Computed values

compound & space group & case & functional & remark & E$_{surf}$ [J/m^2] \\
\hline
tetragonal Sm-Ir compound Sm$_5$Ir$_3$ & P4/ncc & (201) facet & r²SCAN & - & 1.16 \\
orthorhombic InAl$_2$F$_7$ (indium aluminum fluoride) & Pmc2$_1$ & (100) facet & r²SCAN & may be polar & 1.92 \\